| Compound | System | Method | Remark | Result |
|---|---|---|---|---|
| aqueous [Sc(C3H2O4)2(H2O)2]⁻ | octahedral, singlet, ligand bound by 4 carboxyl O; ligand, in any protonation state: malonate | B3LYP-D4/C-PCM with no outer waters | - | length of the O–H bond to the most positive H atom 0.971 Å; zero-point energy 409.8 kJ/mol; coordination number of Sc 6 |
| amorphous phase of InGaZnO4 (3 K/ps quench) | O atom (bonded to 1 In, 1 Ga and 2 Zn; 3.85 Å from the defect) at interstitial H (charge +1; as a hydroxyl; nearest metals Ga at 2.4 Å, Zn at 2.5 Å, In at 2.9 Å, Zn at 3.0 Å and Ga at 3.3 Å) | r²SCAN | such values missed their lab check; a learned potential made the glass | ¹⁷O QCC (C_Q) -3.54 MHz; asymmetry parameter η of the electric field gradient tensor 0.78 |
| a-Ga-Zn-O (cation ratio Ga:Zn = 2:1) | O atom (bonded to 3 Ga; 3.75 Å from the defect) at interstitial H (charge +1; as a hydroxyl; nearest metals Zn at 2.3 Å, Ga at 2.4 Å, Ga at 2.9 Å, Zn at 3.0 Å and Ga at 3.1 Å) | HSE06 on r2SCAN geometries | such values missed their lab check; a learned potential made the glass; includes a lasting rearrangement of the glass | ¹⁷O QCC (C_Q) 5.49 MHz |
| GaN | Zn_Ga–Zn_Ga complex, charge 0, spin 1, about Cs symmetry, nucleus: Ga with 4 N at 1.92 to 1.97 Å, 3.3 Å from the atom with the most spin | PBEsol on HSE06 geometries | probably depends on the cell's size | ⁶⁹Ga quadrupole coupling constant -10.2 MHz; integrated spin magnetization in the atom's Voronoi volume 0.002 electrons |